Simulation summary

Ga substituting for Al (site 2 of 4) in In₂Al₄As₅Sb [#156] (1/16 substitution) was studied in HSE06 (remark: doubtful: it includes the strain energy of another functional's geometry), where its substitution energy equals 0.37 eV.
Pb substituting for Ag (6-fold site) in Ag2S [Cmcm] (1 in 16) was studied in optB86b-vdW (remark: doubtful: it includes the strain energy of another functional's geometry), where its substitution energy equals 0.35 eV.
Mg substituting for Ag in RbAgHgSe₂ [#12] (1/6 substitution) was studied in r2SCAN+rVV10, where its substitution energy equals -1.61 eV.
Bi substituting for Sb (site 2 of 2) in B₅P₂AsSb₂ [#160] (1/6 substitution) was studied in HSE06 (remark: doubtful: it includes the strain energy of another functional's geometry), where its substitution energy equals 1.32 eV.
Rh substituting for Co (site 1 of 2) in Sc₄FeCo₃ [#139] (1/12 substitution) was studied in r2SCAN+rVV10, where its substitution energy equals -1.54 eV.
Hf substituting for Pd in L12 PdCu₃ (1/8 substitution) was studied in SevenNet-0 (machine-learned potential), where its substitution energy equals 0.43 eV.
Mo substituting for Ti (6-fold site) in Ti₂Ni [#227] (1/16 substitution) was studied in r²SCAN, where its substitution energy equals 0.73 eV.
Zn substituting for Si (site 3 of 3) in Pd4GeSi3 [Pm] (1 in 12) was studied in GGA-PBEsol, where its substitution energy equals -0.08 eV.
Ga substituting for Sn in Pb₂Sn₂Se₃Te [#47] (1/8 substitution) was studied in MS2 (remark: doubtful: it includes the strain energy of another functional's geometry), where its substitution energy equals 0.45 eV.
Bi substituting for Sb (next to 1 Co, 1 Rh and 2 Sb) in RhCo3Sb12 [R-3] (1 in 24) was studied in r²SCAN, where its substitution energy equals 0.44 eV.
Within PET-OMat-S (machine-learned potential), Zn substituting for Cu in Ni₃CuAl₆ [#156] (1/4 substitution) is found to have a substitution energy of 0.62 eV.
Within r2SCAN+D3(BJ), Si substituting for As (site 1 of 3) in SbAs3Te6 [P21/m] (1 in 12) is found to have a substitution energy of 0.28 eV.
O substituting for N (site 3 of 4) in InGaN₂ [#7] (1/16 substitution) was studied in HSE06, where its substitution energy equals -1.53 eV.
Ru substituting for Ta in Na₃TaS₄ [#121] (1/5 substitution) was studied in MACE-MPA-0 (machine-learned potential), where its substitution energy equals 4.65 eV.
Lu substituting for Y in YPtSi [#62] (1/8 substitution) was studied in r2SCAN+SOC (remark: doubtful: it includes the strain energy of another functional's geometry), where its substitution energy equals 0.07 eV.
Ga substituting for In (5-fold site) in CaAg₂In₂ [#69] (1/12 substitution) was studied in r²SCAN (remark: doubtful: it includes the strain energy of another functional's geometry), where its substitution energy equals -0.07 eV.
Within AM05, Hf substituting for Zr (6-fold site) in ZrWC₂ [#143] (1/9 substitution) (remark: doubtful: it includes the strain energy of another functional's geometry) is found to have a substitution energy of -0.22 eV.
Within HSE06, Sc substituting for Se in beta-InSe [P63/mmc] (1 in 16) (remark: doubtful: it includes the strain energy of another functional's geometry) is found to have a substitution energy of 2.55 eV.
Within GGA-PBEsol, Ag substituting for Au in NiAu₂ [#139] (1/18 substitution) is found to have a substitution energy of 0.08 eV.
Zn substituting for Pd in SrPdAgGe₂ [#119] (1/5 substitution) was studied in PET-OMat-S (machine-learned potential), where its substitution energy equals 0.53 eV.
Within GGA-PBEsol, Sn substituting for Ga (site 2 of 2) in ZnGa4Al5 [P-1] (1 in 20) is found to have a substitution energy of 0.48 eV.
Within MACE-MPA-0+D3(BJ) (machine-learned potential), Cd substituting for In in InGaSe2 [Pmma] (1 in 8) is found to have a substitution energy of 0.48 eV.
Within r2SCAN+rVV10, Zr substituting for Al (13-fold site) in Fe₃Al₂Si₃ [#2] (1/8 substitution) (remark: doubtful: it includes the strain energy of another functional's geometry) is found to have a substitution energy of 1.29 eV.
Sr substituting for Ba in Ba₂CaF₆ [#71] (1/8 substitution) was studied in HSE06 (remark: doubtful: it includes the strain energy of another functional's geometry), where its substitution energy equals -0.12 eV.
Within r2SCAN+SOC, Zr substituting for La in La₂IrIn₈ [#65] (1/6 substitution) (remark: doubtful: it includes the strain energy of another functional's geometry) is found to have a substitution energy of 1.36 eV.
Within MS-B86bl, Bi substituting for Pd in PdNiGe [#129] (1/8 substitution) (remark: doubtful: it includes the strain energy of another functional's geometry) is found to have a substitution energy of 3.75 eV.
Within r²SCAN, K substituting for Sr in SrAu4Sn [F-43m] (1 in 4) (remark: doubtful) is found to have a substitution energy of 1.82 eV.
Li substituting for Cu in chalcopyrite CuGaS2 [I-42d] (1 in 10) was studied in AM05 (remark: doubtful: it includes the strain energy of another functional's geometry), where its substitution energy equals -1.82 eV.
Within r2SCAN+SOC, Zr substituting for Ti in Ti2Te [I4/mmm] (1 in 18) (remark: doubtful: it includes the strain energy of another functional's geometry) is found to have a substitution energy of 0.10 eV.
Within LDA, Zn substituting for Li in LiPbBr₃ [#11] (1/6 substitution) (remark: doubtful: it includes the strain energy of another functional's geometry) is found to have a substitution energy of 3.53 eV.
Within r2SCAN+SOC, Al substituting for Ga (4-fold site) in YRh2Ga2 [Cmme] (1 in 12) (remark: doubtful: it includes the strain energy of another functional's geometry) is found to have a substitution energy of -0.28 eV.
Te substituting for Mg in normal spinel MgAl₂O₄ (1/8 substitution) was studied in GGA-PBEsol (remark: doubtful: two programs disagree under PBEsol), where its substitution energy equals 8.58 eV.